First-principles data

Calculations on one HF molecule on free-standing graphene with a 16-atom hole (four rings, fused as in pyrene) whose 10 rim atoms are replaced by O with r2SCAN+rVV10 (remark: r2SCAN+rVV10 missed its lab check on the few such cases measured) yield an adsorption energy (in its physisorption well, negative if bound) of -0.219 eV. With BEEF-vdW on rescaled rev-vdW-DF2 geometries, we obtain for atomic sulfur on Rh(110) (1.6 S atoms/nm², most stable site) (remark: the same calculation in rev-vdW-DF2 missed its lab check on pure metals) an adsorption energy (S taken from gaseous H2S minus H2, negative if exothermic) of -2.10 eV. Calculations on atomic B on the Ni/Si-terminated NiSi(010) surface (axes b < a < c, 1.7 B atoms/nm², most stable site) with r2SCAN+rVV10 on rescaled rev-vdW-DF2 geometries (remark: the same calculation in rev-vdW-DF2 missed its lab check on pure metals) yield an adsorption energy (B taken from gaseous BH3 minus 3/2 H2, negative if exothermic) of -0.47 eV. With BEEF-vdW on rescaled rev-vdW-DF2 geometries, we obtain for atomic C on the Si/Ti-terminated C54-TiSi2(131) surface (axes a < b < c, 1.4 C atoms/nm², most stable site) (remark: the same calculation in rev-vdW-DF2 missed its lab check on pure metals) an adsorption energy (C taken from gaseous CH4 minus 2 H2, negative if exothermic) of 1.80 eV. With HSE06-D3(BJ) on r2SCAN+rVV10 geometries, we obtain for one Ne atom on free-standing monolayer h-BN with a triangular 16-atom hole (ten B and six N) whose 12 rim atoms are replaced by O (the relaxed defect's two sides differ, and one is called the upper) (remark: r2SCAN+rVV10 missed its lab check on the few such cases measured) an adsorption energy (in its physisorption well on the upper side, negative if bound) of -0.013 eV. With rev-vdW-DF2 on r2SCAN+rVV10 geometries, we obtain for one Ar atom on free-standing monolayer 1H-WSe2 with two Se vacancies, one in each face and as close as they can be (remark: r2SCAN+rVV10 missed its lab check on the few such cases measured) an adsorption energy (in its physisorption well, negative if bound) of -0.147 eV. With RPBE-D3(0) on r2SCAN+rVV10 geometries, we obtain for one H2O molecule on free-standing monolayer h-BN with a triangular 16-atom hole (ten B and six N) whose 12 rim atoms are replaced by O (the relaxed defect's two sides differ, and one is called the upper) (remark: r2SCAN+rVV10 missed its lab check on the few such cases measured) an adsorption energy (in its physisorption well on the upper side, negative if bound) of -0.330 eV and an energy relative to the free gas (in its well within the opening) of -0.32 eV. Calculations on the reaction Sb2(g) → Sb2* (adsorption of a growth species) on clean GaAs(111)A-(2×2) surface (1.66 nm² cell) with rev-vdW-DF2//r2SCAN+rVV10 (remark: not checked against measurements) yield an adsorption energy (negative if bound) of -1.35 eV. Calculations on an adatom of boron on the CoSi2(110) surface terminated by a mixed cobalt–silicon layer (1.2 B atoms/nm², most stable site) with r2SCAN+rVV10 on rescaled rev-vdW-DF2 geometries (remark: the same calculation in rev-vdW-DF2 missed its lab check on pure metals) yield an adsorption energy (B taken from gaseous BH3 minus 3/2 H2, negative if exothermic) of -0.30 eV. With rev-vdW-DF2, we obtain for atomic Cl on the Si-terminated NbSi2(10-12) surface (1.0 Cl atoms/nm², most stable site) (remark: this method missed its lab check on pure metals; a host atom moved far off its site) an adsorption energy (Cl taken from gaseous HCl minus ½ H2, negative if exothermic) of -1.44 eV. Calculations on chemisorbed B on ferromagnetic Ni(100) (1.8 B atoms/nm², most stable site) with RPBE on rescaled rev-vdW-DF2 geometries (remark: the same calculation in rev-vdW-DF2 missed its lab check on pure metals) yield an adsorption energy (B taken from gaseous BH3 minus 3/2 H2, negative if exothermic) of -1.49 eV. With rev-vdW-DF2, we obtain for atomic chlorine on Cu(100) (1.7 Cl atoms/nm², most stable site) (remark: this method missed its lab check on pure metals) an adsorption energy (Cl taken from gaseous HCl minus ½ H2, negative if exothermic) of -1.29 eV. With rev-vdW-DF2//r2SCAN+rVV10, we obtain for the reaction InCl(g) → InCl* (adsorption of a growth species) on clean InP(111)A-(2×2) surface (1.80 nm² cell) (remark: not checked against measurements) an adsorption energy (negative if bound) of -0.77 eV. Calculations on atomic S on the Al-terminated γ-TiAl(110) surface (indices of the four-atom cell, 1.5 S atoms/nm², most stable site) with BEEF-vdW on rescaled rev-vdW-DF2 geometries (remark: the same calculation in rev-vdW-DF2 missed its lab check on pure metals) yield an adsorption energy (S taken from gaseous H2S minus H2, negative if exothermic) of -2.12 eV. With r2SCAN+rVV10 on rescaled rev-vdW-DF2 geometries, we obtain for atomic silicon on Ru(10-11) (1.5 Si atoms/nm², most stable site) (remark: the same calculation in rev-vdW-DF2 missed its lab check on pure metals) an adsorption energy (Si taken from solid Si, negative if exothermic) of -1.96 eV.